orthorhombic TaTiSi₂ (space group #25) by PET-MAD-S 1.6 (machine-learned potential) => bulk modulus 146 GPa
cubic In₃La (space group #221) by PBEsol => bulk modulus 59 GPa
monoclinic Cu₂P₂S₇ (space group #12) by MACE-MPA-0 (machine-learned potential) (remark: doubtful: it relaxed to a cell whose proportions differ from the given one's by over 8%) => bulk modulus 29 GPa
tetragonal NbSi₂C₃ (space group #119) by PET-OMat-S (machine-learned potential) => bulk modulus 191 GPa
cubic Fe₄C (space group #221) by LDA (remark: doubtful) => bulk modulus 285 GPa
tetragonal ZrMoCN (space group #123) by r2SCAN => bulk modulus 288 GPa
cubic BiNbK₂O₆ (space group #225) by SevenNet-l3i5 (machine-learned potential) => bulk modulus 126 GPa
ilmenite magnesium metastannate by PBE => bulk modulus 140 GPa
trigonal Bi₅SbTe₆ (space group #156) by PET-MAD-S 1.6+D3(BJ) (machine-learned potential) => bulk modulus 31 GPa
tetragonal Ge₃C (space group #115) by PET-OMAD-S (machine-learned potential) => bulk modulus 103 GPa
rhombohedral ordered Sn₀.₁₂₅Ge₀.₁₂₅Si₀.₇₅ (space group #160) by PBE => bulk modulus 75 GPa
rock-salt InN (space group Fm-3m), on the lattice of ScN by PBEsol => bulk modulus 305 GPa [measured: InN (rock-salt, Fm-3m): bulk modulus = 163 GPa (high-pressure phase, zero-pressure value, energy-dispersive XRD)]
orthorhombic Ni₇Co₂Fe₂Mn (space group #38) by MEAM (force field) => bulk modulus 190 GPa
In5Al3N4P4 (space group P3m1) by PET-OMAD-S+D3(BJ) (machine-learned potential) => bulk modulus 101 GPa
tetragonal CuNaS (space group #129) by LDA => bulk modulus 62 GPa
Zr3GeO8 (space group Pmmm) by PET-MAD-S 1.6 (machine-learned potential) => bulk modulus 214 GPa